{"compound": "cubic tungsten trioxide", "system": "uniaxially strained by +1% along [001]", "method": "PBEsol", "E(ε) − E(0) [meV per atom]": 2.492, "uniaxial stress (tension positive) [GPa]": 6.099}
{"compound": "In5GaN6", "space_group": "P31m, trigonal", "system": "uniaxially strained by +1% along [1-100]", "method": "PET-OMAD-S (machine-learned potential)", "E(ε) − E(0) [meV per atom]": 0.717, "uniaxial stress (tension positive) [GPa]": 1.555}
{"compound": "Mn3Co3S8", "space_group": "R-3m, rhombohedral", "system": "-1.2% biaxial strain parallel to (0001)", "method": "MACE-MPA-0 (machine-learned potential)", "E(ε) − E(0) [meV per atom]": 2.072, "half-trace of the in-plane stress tensor (compression negative) [GPa]": -1.801}
{"compound": "BaSi6N8", "space_group": "Imm2, orthorhombic", "system": "-0.5% biaxial strain parallel to (100)", "method": "MACE-MPA-0 (machine-learned potential)", "E(ε) − E(0) [meV per atom]": 0.627, "half-trace of the in-plane stress tensor (compression negative) [GPa]": -1.638}
{"compound": "WMoAl10", "space_group": "P312, trigonal", "system": "uniaxially strained by -0.75% along [1-100]", "method": "EAM (force field)", "E(ε) − E(0) [meV per atom]": 0.214, "uniaxial stress (tension positive) [GPa]": -0.575}
{"compound": "CuGa5Se8", "space_group": "P-42m, tetragonal", "system": "-3.6% axial strain along [110] at fixed cross-section", "method": "LDA", "E(ε) − E(0) [meV per atom]": 10.47, "uniaxial stress (tension positive) [GPa]": -4.308}
{"compound": "Ge3Si5", "space_group": "Amm2", "system": "-2.4% uniaxial strain along [010], other dimensions held", "method": "Tersoff (force field)", "E(ε) − E(0) [meV per atom]": 6.572, "uniaxial stress (tension positive) [GPa]": -4.232}
{"compound": "ScGaN2", "space_group": "P4/mmm, tetragonal", "system": "uniaxially strained by +0.8% along [110]", "method": "PET-MAD-S 1.6+D3(BJ) (machine-learned potential)", "E(ε) − E(0) [meV per atom]": 0.680, "uniaxial stress (tension positive) [GPa]": 2.560}
{"compound": "Ta2VMn", "space_group": "P2/m", "system": "-2% biaxial strain in the (001) plane", "method": "PBE", "remark": "doubtful", "E(ε) − E(0) [meV per atom]": 10.55}
{"compound": "Sc3InAlN5", "space_group": "I4mm", "system": "+2% biaxial strain in the (110) plane", "method": "PET-MAD-S 1.6+D3(BJ) (machine-learned potential)", "E(ε) − E(0) [meV per atom]": 10.48, "half-trace of the in-plane stress tensor (compression negative) [GPa]": 7.286}
{"compound": "V12AlSn3", "space_group": "Pmmm", "system": "+2.25% biaxial strain in the (100) plane, other dimensions held", "method": "r2SCAN", "E(ε) − E(0) [meV per atom]": 15.74, "half-trace of the in-plane stress tensor (compression negative) [GPa]": 7.453}
{"compound": "zinc-blende gallium arsenide", "system": "uniaxially strained by +1.6% along [110]", "method": "PBE", "E(ε) − E(0) [meV per atom]": 1.859, "uniaxial stress (tension positive) [GPa]": 1.541}
{"compound": "HgZnSTe", "space_group": "P3m1", "system": "+1.5% biaxial strain in the (0001) plane", "method": "revPBE", "E(ε) − E(0) [meV per atom]": 3.607, "half-trace of the in-plane stress tensor (compression negative) [GPa]": 1.221}
{"compound": "Sn3PO4F3", "space_group": "R3, rhombohedral", "system": "uniaxially strained by -0.8% along [1-100]", "method": "PBE", "E(ε) − E(0) [meV per atom]": 0.207, "uniaxial stress (tension positive) [GPa]": -0.155}
{"compound": "HgZnSe2", "space_group": "P3m1, trigonal", "system": "-1.6% biaxial strain parallel to (10-10)", "method": "Stillinger-Weber (force field)", "E(ε) − E(0) [meV per atom]": 3.895, "half-trace of the in-plane stress tensor (compression negative) [GPa]": -1.560}
{"compound": "PtNi4", "space_group": "R-3m", "system": "-1% biaxial strain in the (0001) plane", "method": "EAM (force field)", "E(ε) − E(0) [meV per atom]": 2.573, "half-trace of the in-plane stress tensor (compression negative) [GPa]": -3.635}
{"compound": "MgZnO2", "space_group": "R-3m", "system": "-1.5% uniaxial strain along [11-20]", "method": "PBEsol+D3", "E(ε) − E(0) [meV per atom]": 2.060, "uniaxial stress (tension positive) [GPa]": -4.538}
{"compound": "HfZrTi2O8", "space_group": "Pm", "system": "+3% shear strain between [100] and [010]", "method": "PBE", "E(ε) − E(0) [meV per atom]": 1.038, "shear stress τ [GPa]": 0.580}
{"compound": "Ba2SnTiO6", "space_group": "Fm-3m, cubic", "system": "+1% biaxial strain parallel to (001)", "method": "PBE", "E(ε) − E(0) [meV per atom]": 2.227, "half-trace of the in-plane stress tensor (compression negative) [GPa]": 2.753}
{"compound": "Ge7SeTe6", "space_group": "R3, rhombohedral", "system": "-3.6% biaxial strain parallel to (0001)", "method": "PBEsol", "remark": "doubtful: it relaxed to a cell whose proportions differ from the given one's by over 8%", "E(ε) − E(0) [meV per atom]": 21.09, "half-trace of the in-plane stress tensor (compression negative) [GPa]": -3.513}
{"compound": "GeSi3", "space_group": "C2/m, monoclinic", "system": "+1.5% axial strain along [100] at fixed cross-section", "method": "MACE-MPA-0 (machine-learned potential)", "E(ε) − E(0) [meV per atom]": 2.315, "uniaxial stress (tension positive) [GPa]": 2.317}
{"compound": "FeCoPtNi", "space_group": "Pmmm, orthorhombic", "system": "+1.5% axial strain along [010] at fixed cross-section", "method": "EAM (force field)", "E(ε) − E(0) [meV per atom]": 1.769, "uniaxial stress (tension positive) [GPa]": 3.182}
{"compound": "Zn2SeTe", "space_group": "R3m, rhombohedral", "system": "-2% biaxial strain parallel to (0001)", "method": "PET-MAD-S 1.6 (machine-learned potential)", "E(ε) − E(0) [meV per atom]": 7.182, "half-trace of the in-plane stress tensor (compression negative) [GPa]": -2.304}
{"compound": "HfO2", "space_group": "P42/nmc", "system": "+0.8% biaxial strain in the (001) plane", "method": "SevenNet-l3i5 (machine-learned potential)", "E(ε) − E(0) [meV per atom]": 2.520, "half-trace of the in-plane stress tensor (compression negative) [GPa]": 4.452}